- Sr2Ir4Ga3Ge in #115: r²SCAN interband ε2 at 3 eV 10, interband ε2 at 5 eV 5.0
- Fe5Co3 in #65: r²SCAN interband ε2 at 0.5 eV 20, interband ε2 at 0.75 eV 36, interband ε2 at 1 eV 33, interband ε2 at 1.25 eV 22, interband ε2 at 1.5 eV 21, interband ε2 at 2 eV 19
- RhPdCuSn in #216: r²SCAN interband ε2 at 3 eV 8.3, interband ε2 at 5 eV 7.8
- SrCuSn3 in #107: r²SCAN interband ε2 at 3 eV 18, interband ε2 at 5 eV 5.7
- Ca2PtGa10 in #139: r²SCAN interband ε2 at 3 eV 19, interband ε2 at 5 eV 6.2
- V3Rh2Ir3 in #71: r²SCAN interband ε2 at 0.5 eV 104, interband ε2 at 0.75 eV 67, interband ε2 at 1 eV 54, interband ε2 at 1.25 eV 47, interband ε2 at 1.5 eV 52, interband ε2 at 2 eV 49
- Ca5Au2Sb5 in C2/m: r²SCAN+rVV10 interband ε2 at 0.5 eV 5.1, interband ε2 at 0.75 eV 7.8, interband ε2 at 1 eV 12, interband ε2 at 1.25 eV 17, interband ε2 at 1.5 eV 17, interband ε2 at 2 eV 13
- Pt2Au in #139: r²SCAN interband ε2 at 3 eV 11, interband ε2 at 5 eV 4.8
- PdAlSi in #216: r²SCAN interband ε2 at 0.5 eV 30, interband ε2 at 0.75 eV 5.9, interband ε2 at 1 eV 2.2, interband ε2 at 1.25 eV 1.3, interband ε2 at 1.5 eV 1.0, interband ε2 at 2 eV 2.5
- Sr2CaZn6 in #191: r²SCAN interband ε2 at 3 eV 3.4, interband ε2 at 5 eV 3.7
- RhPd3Sn4 in #6: r²SCAN interband ε2 at 0.5 eV 40, interband ε2 at 0.75 eV 29, interband ε2 at 1 eV 29, interband ε2 at 1.25 eV 25, interband ε2 at 1.5 eV 23, interband ε2 at 2 eV 22
- Y3Ag in #62: r²SCAN interband ε2 at 0.5 eV 48, interband ε2 at 0.75 eV 35, interband ε2 at 1 eV 32, interband ε2 at 1.25 eV 30, interband ε2 at 1.5 eV 25, interband ε2 at 2 eV 19
- Sr2Ni3CuGe2 in #156: r²SCAN interband ε2 at 3 eV 6.8, interband ε2 at 5 eV 4.6
- Pd3Te4 in #12: r²SCAN interband ε2 at 3 eV 6.4, interband ε2 at 5 eV 5.0
- Ni4GaAl3 in P4/mmm: r²SCAN interband ε2 at 0.5 eV 7.5, interband ε2 at 0.75 eV 2.4, interband ε2 at 1 eV 1.8, interband ε2 at 1.25 eV 3.5, interband ε2 at 1.5 eV 4.2, interband ε2 at 2 eV 6.3
- Ba2AgSi3 in Fmmm: r²SCAN interband ε2 at 3 eV 13, interband ε2 at 5 eV 7.2
- BaMg11Ag in #12: r²SCAN interband ε2 at 0.5 eV 134, interband ε2 at 0.75 eV 74, interband ε2 at 1 eV 42, interband ε2 at 1.25 eV 41, interband ε2 at 1.5 eV 35, interband ε2 at 2 eV 15
- V2Rh9Zn in P4/mmm: r²SCAN interband ε2 at 0.5 eV 84, interband ε2 at 0.75 eV 79, interband ε2 at 1 eV 78, interband ε2 at 1.25 eV 78, interband ε2 at 1.5 eV 68, interband ε2 at 2 eV 55
- Sc5Ni2PtIn2 in #127: r²SCAN interband ε2 at 3 eV 13, interband ε2 at 5 eV 9.3
- FeCoP2 in Pmn21: r²SCAN interband ε2 at 3 eV 12, interband ε2 at 5 eV 14
- YPt2Al in #194: r²SCAN interband ε2 at 3 eV 9.6, interband ε2 at 5 eV 5.9
- MgCuAl in #38: r²SCAN interband ε2 at 3 eV 11, interband ε2 at 5 eV 3.9
- CaLaPtAu in Amm2: r²SCAN interband ε2 at 3 eV 13, interband ε2 at 5 eV 6.8
- ScMg4Pd5 in P4/mmm: r²SCAN interband ε2 at 3 eV 7.7, interband ε2 at 5 eV 6.1
- TiIrAu in Cmcm: r²SCAN interband ε2 at 0.5 eV 31, interband ε2 at 0.75 eV 19, interband ε2 at 1 eV 23, interband ε2 at 1.25 eV 24, interband ε2 at 1.5 eV 38, interband ε2 at 2 eV 27
- Y8Ge5P in #82: r²SCAN interband ε2 at 0.5 eV 17, interband ε2 at 0.75 eV 16, interband ε2 at 1 eV 16, interband ε2 at 1.25 eV 25, interband ε2 at 1.5 eV 22, interband ε2 at 2 eV 15
- Mg6RhSb2 in #189: r²SCAN interband ε2 at 3 eV 11, interband ε2 at 5 eV 7.4
- Ir11Zn6B6 in #47: r²SCAN interband ε2 at 3 eV 13, interband ε2 at 5 eV 9.6
- BaAg2O3 in #59: r²SCAN interband ε2 at 3 eV 1.9, interband ε2 at 5 eV 2.9
- ScAuAs2 in #129: r²SCAN interband ε2 at 0.5 eV 32, interband ε2 at 0.75 eV 26, interband ε2 at 1 eV 22, interband ε2 at 1.25 eV 23, interband ε2 at 1.5 eV 24, interband ε2 at 2 eV 21
- Sc3Ir2Au in P4/mmm: r²SCAN interband ε2 at 3 eV 7.7, interband ε2 at 5 eV 14
- CaAu5Al2 in #71: r²SCAN interband ε2 at 0.5 eV 75, interband ε2 at 0.75 eV 61, interband ε2 at 1 eV 49, interband ε2 at 1.25 eV 36, interband ε2 at 1.5 eV 25, interband ε2 at 2 eV 16